[r²SCAN+rVV10] ordered RaTe0.25Se0.75 (space group Pmmm, orthorhombic): me* = 0.44 m0
[r²SCAN+U] PaCr2SbO8 (space group I-4m2, tetragonal): me* = 1.00 m0
[r²SCAN+U] CsFePaO5 (space group C2/c): me* = 0.94 m0
[r²SCAN+rVV10] Ga2Mg2SeS4 (space group P-3m1, trigonal): me* = 0.23 m0
[r2SCAN] Li2(OH)Cl (dilithium hydroxide chloride) (space group Pnma, orthorhombic): me* = 0.59 m0
[r²SCAN+rVV10] TaAgBaS4 (space group P21/m, monoclinic): me* = 2.30 m0
[r²SCAN+rVV10] PtLiH2F8 (space group P-1, triclinic): me* = 20.00 m0
[r²SCAN+rVV10] C4H4O3N2 (space group P-1, triclinic): me* = 2.50 m0
[r²SCAN+U+rVV10] MnScInBr6 (space group P312): me* = 4.50 m0
[r2SCAN] CdSrOSe (space group P63mc, hexagonal): me* = 0.23 m0
[r²SCAN+rVV10] AlSb2Te2BrCl4 (space group C2/c, monoclinic): me* = 0.23 m0
[r2SCAN] AgScC2O6 (space group C2/c, monoclinic): me* = 1.80 m0
[r2SCAN] Li2Cu2NpS4 (space group C2/m): me* = 3.00 m0
[r²SCAN+rVV10] C10H12IN3O6S (space group P21/m): me* = 36.00 m0
[r2SCAN] Zn2Te3O8 (space group C2/c): me* = 1.60 m0
[r²SCAN+rVV10] C7H5Cl2O2Re (space group P21/m, monoclinic): me* = 2.00 m0